Formula; Symmetry; Case; Method; Remark; Result
Ti3NbGe5Si3; P2; bismuth-on-germanium substitution (Bi_Ge) (next to 4 Ge, 1 Nb, 5 Si and 4 Ti), substitution level 1/15; PET-OMAD-S (machine-learned potential); -; energy of substitution 1.72 eV
TiAgAl2; I-4m2; neutral nitrogen interstitial defect (N_i), 36-atom simulation cell; DFT (PBEsol); -; average DOS within approximately ±0.4 eV of the Fermi level 0.740 states/eV per atom
Ag3Zn3In; P63/m; (0001) surface, 7.0 Å thick film; DFT (PBEsol); doubtful; average DOS within approximately ±0.2 eV of the Fermi level 0.319 states/eV per atom
Ti4ZnN2; Cmcm; neutral vacancy on the titanium sublattice (V_Ti) (3-fold site), 42-atom simulation cell; SCAN+rVV10; -; average DOS within approximately ±0.4 eV of the Fermi level 0.475 states/eV per atom
Ca3SeC3; P-6m2; (11-20) surface, 6.1 Å film; DFT (PBEsol); -; surface formation energy 0.97 J m-2
HfPd2Ag; P4/mmm; neutral hydrogen interstitial defect (H_i), 32-atom supercell, referenced to the pure elements; optB88-vdW; doubtful: it includes the strain energy of another functional's geometry; formation enthalpy 0.51 eV
Co4PtNi4; I4/mmm; -; DFT (PBEsol); -; "average DOS within approximately ±0.4 eV of the Fermi level 1.086 states/eV per atom; DOS spin polarization near E_F -53.86 %; largest local magnetic moment (spin contribution) 1.720 μ_B"
CuInCl4; I-4; neutral Cu vacancy, 30-atom cell; r2SCAN meta-GGA; -; "theoretical max. energy gap near E_F 2.100 eV; theoretical energy of the lowest unoccupied state relative to the highest occupied state 0.000 eV"